A neutral Ti vacancy in MgTiPt6 [P4/mmm] (32-atom cell) was studied in OFR2, where its D(E) averaged from about 0.4 eV below to about 0.4 eV above EF equals 0.736 states/eV per atom.
A neutral N vacancy (next to 1 Nb and 5 Zr) in Zr5NbCN5 [P4/mmm] (48-atom cell) was studied in HSE06, where its D(E) averaged from about 0.4 eV below to about 0.4 eV above EF equals 0.253 states/eV per atom.
trigonal TaWSe3Te [#156] was studied in r²SCAN, where its D(E) averaged from about 0.4 eV below to about 0.4 eV above EF equals 0.386 states/eV per atom.
Chlorine at the sulfur position (next to 1 Hf and 2 V) in a sheet of Hf2VS4Te2 (1 in every 12 substituted) was studied in HISS, where its largest atomic spin magnetic moment equals 1.838 μ_B.
A neutral vacant sodium site in cubic Fr2NaAsBr6 [#225] (40-atom supercell, referenced to the pure elements) was studied in GGA-PBEsol, where its E_form equals 3.4 eV.
the cubic Cs2BiF6(111) surface [#225] (21.5-Å-thick slab) was studied in LDA (remark: doubtful: it includes the strain energy of another functional's geometry), where its surface energy equals 0.1 J m⁻².
triclinic KInIBr2 [#1] was studied in GGA-PBEsol, where its average volume per atom equals 37 Å3/atom.
the rhombohedral La2CoCuO6(11-20) surface [#148] (8.2-Å-thick slab) was studied in r²SCAN (remark: doubtful), where its magnetic moment equals 0.3 μB/atom.
Neutral boron at an interstitial site in tetragonal Ba2Pd3AuSn4 [#115] (30-atom supercell, referenced to the pure elements) was studied in r²SCAN, where its E_form equals 2.4 eV.
rhombohedral Sr3SbO6 [#148] was studied in r²SCAN, where its D(E) averaged from about 0.4 eV below to about 0.4 eV above EF equals 0.839 states/eV per atom.
orthorhombic CdHg2Se2Te [#36] was studied in Stillinger-Weber (force field), where its bulk modulus equals 49 GPa.
tetragonal Ag2AuVSe4 [#111] was studied in SevenNet-l3i5 (machine-learned potential), where its Debye characteristic temperature from elastic data equals 102.5 K.